compound & symmetry & method & magnetization M [Bohr magnetons per atom] \\
\hline
FeOCl & Pmmn & r2SCAN+U & 0.0 \\
β-SeSn & - & vdW-DF-cx & 0.0 \\